crystal & symmetry & system & theory & remark & result \\
\hline
InGaZnO4 (IGZO) & No. 10 & gallium–oxygen divacancy, cation-ordered structure, O site coordinated by 2 Ga + 2 Zn (mean distance 1.99 Å), total magnetic moment 1 μB for q = 0 and 0 μB for q = -1 & r2SCAN + one-dimensional multiphonon theory with HSE06 coupling & such values missed their lab check badly, and real capture can be far faster & σn(T = 300 K) for direct multiphonon capture of an electron at a defect of charge 0 3.9e-20 cm² \\
gas-phase dissociation InMe2(NHMe)⁻ → InMe2⁻ + NHMe & - & - & ωB97M-V//ωB97X-D3(BJ) & not checked against measurements & energy change on dissociation at 0 K 1.91 eV \\
cyclo[CH(SiI2)CHCHCHCH](ads) on NiSi(111), Ni/Si-terminated & - & - & rev-vdW-DF2 & - & shortest I-Si distance (adsorbate I, surface Si) 2.80 Å; shortest Si-Ni distance (adsorbate Si, surface Ni) 2.19 Å; shortest C-Si distance (adsorbate C, surface Si) 1.91 Å; max. I-Si bond length (adsorbate) 2.66 Å; length of the Si–C bond in the adsorbed state 1.90 Å; maximum C-C bond length within the adsorbate 1.58 Å \\
model SiOCH: methylated a-SiO2, 2.8 Si-CH3 nm⁻², 1.4 OH nm⁻² & - & inhibitor layer of butyltrihydroxysilane (bound by Si(nBu)(OH)3 → SiC4H11O3* + H*, opening a bond of the surface), surface cell area 1.45 nm² & HSE06-D3(BJ)//r2SCAN+rVV10 & r2SCAN+rVV10 missed its lab check on layers' densities and losses; one patch of a glass that a learned potential made; the slab may have a lower form & ΔE_rxn per added molecule, 0 → 0.7 nm⁻² -1.67 eV; ΔE_rxn per added molecule, 0.7 → 1.4 nm⁻² -1.90 eV; ΔE_rxn per added molecule, 1.4 → 2.1 nm⁻² -1.71 eV; ΔE_rxn per added molecule, 2.1 → 2.8 nm⁻² -1.50 eV \\
LiNbO3-type lithium tantalate & - & substitutional H impurity at the O site & HSE06 hybrid DFT & this method missed its lab check on levels & emission FWHM at 300 K for hole capture in charge state 0 0.72 eV \\
bare Ir(111) & - & C atom (in C5H5Co; bonded to H, 2 C and Co; one of 5 alike) of reacted CoCp(CO)2 (split into C5H5Co (on Ir) and 2 × CO (on Ir)), coverage 0.98 per nm² & PBEsol ΔSCF on r2SCAN+rVV10 geometries & its lab check passed, but had no case like this; other products may be lower & EB(C 1s) (EF = 0, calibrated to one experimental line) 284.12 eV \\
normally bonded Si-Si pair near the interface between SiO2 and the (001) face of Si0.75Ge0.25 constrained to the Si in-plane lattice parameter & - & 1.6 Å into the Si0.75Ge0.25 from interface 1, total charge 0, reaction: Si-Si + NH3 → Si-NH2 + H-Si & HISS + transition-state theory with a kT/h prefactor & one path at one site in one model; the bonds that change differ from those named; not checked against measurements & log10 kr (s⁻¹, ZPE-corrected, T = 125 °C) -10.5; log10 kr (s⁻¹, ZPE-corrected, T = 400 °C) -0.7 \\
vacuum-separated ZrO2 (001) slab containing 4 cation planes and constructed from the non-centrosymmetric orthorhombic structure (space group Pca2_1) & - & polar axis [001], 2 H2O added to each side of the 27 Å² surface cell, positive and negative refer to the as-cut polarization & r2SCAN+rVV10 & not checked against measurements; the film left that phase as it relaxed, and what it became depends on the search & ⟨dM–O⟩ for μ_3-O at the positive polar surface 2.10 Å; mean Bader charge of 3-coordinate oxygen at the positively polarised face -1.31 e; mean bond length ⟨d⟩ between OH and its 2 cation neighbours on the face with positive bound charge 2.21 Å; average Bader charge qB of OH bridging 2 cations on the positively polarised face -0.70 e \\
HCl adsorbed on bare IrO2(110) & - & coverage 0.83 per nm², reacted: split into Cl (on Ir) and H (on O), 1 Cl-H bond opened & rev-vdW-DF2 & the same calculation in r2SCAN+rVV10 missed its lab check; the thin slab distorts; other products may be lower & ΔE_ads, reactive, from the gas phase (exothermic < 0) -2.67 eV \\
SiCl2 on NH-covered TiN(111) (θ = 1 ML NH, next-layer N sites) & - & molecular adsorbate, areal density 1.08 nm⁻² & vdW-DF2 & not checked against measurements; an idealized termination & adsorption energy, defined as E(adsorbate/surface) − E(surface) − E(free adsorbate) -0.93 eV \\
H_O in a-InGaO (In:Ga = 1:5) & - & per-site values, averaged & r2SCAN + transition-state theory & a learned potential made the glass; not checked against measurements & log10(k/s⁻¹) for the lowest-barrier M–H → hydroxyl conversion at 100 °C, q = +1 -2.6; log10(k/s⁻¹) for the lowest-barrier M–H → hydroxyl conversion at 250 °C, q = +1 1.9; log10(k/s⁻¹) for the lowest-barrier M–H → hydroxyl conversion at 400 °C, q = +1 4.4 \\
acid hydrolysis of the Ti–O bond in the TiO2 cluster model Ti(OH)3-OTi(OH)3 by aqueous H3O⁺ & - & reactants plus 3 explicit H2O, etchant conc. 1 M, hydrolysis route & ωB97M-V/C-PCM//B3LYP-D4 & this method missed its lab check; the metal has fewer neighbors than in many solids, so may react far more easily than its film; the metal may hold too few waters; ωB97M-V's barriers on metals are below measured ones; forms with a further bridge, which can be much lower, were left out & Δ‡G at 25 °C (greatest increase from the reactants or any preceding local minimum) 45.0 kJ mol⁻¹; log10 of the per-bond transition state theory rate in s⁻¹ at 25 °C in 1 M etchant 4.9 \\
2H-molybdenum ditelluride & - & substitutional Ru impurity at the Mo site & DD-RSH-CAM & less sure for a partly filled d or f shell; a lower state may be missing & charge-state transition level (0/-1) referenced to the VBM 0.80 eV; charge-state transition level (0/-1) under the CBM 0.34 eV \\
gaseous PtCl2⁻ & - & doublet, anion of: platinum dichloride & ωB97X-D3(BJ) & - & harmonic wave number ν̃ of vibration 1 of 4 in order of increasing energy 68 1/cm; harmonic wave number ν̃ of vibration 2 of 4 in order of increasing energy 89 1/cm; harmonic wave number ν̃ of vibration 3 of 4 in order of increasing energy 330 1/cm; harmonic wave number ν̃ of vibration 4 of 4 in order of increasing energy 345 1/cm \\
amorphous In-Ga-Zn oxide (In:Ga:Zn = 1:2:1) & - & In atom (bonded to 6 O; 2.63 Å from the defect) at interstitial H (charge -1; as a hydroxyl; nearest metals Ga at 2.3 Å, In at 2.4 Å, Ga at 2.6 Å, Zn at 2.6 Å and In at 2.6 Å) & r2SCAN meta-GGA & such values missed their lab check, which had only other elements; a learned potential made the glass; metals trap two of the electrons, and in HSE06 such forms are almost never as stable as charge +1; includes a lasting rearrangement of the glass & quadrupole coupling constant C_Q of ¹¹⁵In 119 MHz; asymmetry ηQ of the quadrupole coupling tensor 0.30 \\
baddeleyite-type hafnium dioxide & - & substitutional Au impurity at the Hf site, net spin moment: 1 μB for charge -4, 0 μB for charge -5 & r2SCAN meta-GGA & it has rearranged away from the named sites; one charge is never the lowest (negative U); an unsure charge correction; such values missed their lab check & relaxation energy in charge state -4, from the equilibrium geometry of charge state -5 1.10 eV; S (q = -4, from the q = -5 geometry) 50; effective phonon energy at charge -4, -4/-5 configuration coordinate 18 meV; relaxation energy in charge state -5, from the equilibrium geometry of charge state -4 1.36 eV; S (q = -5, from the q = -4 geometry) 54; effective phonon energy at charge -5, -4/-5 configuration coordinate 21 meV \\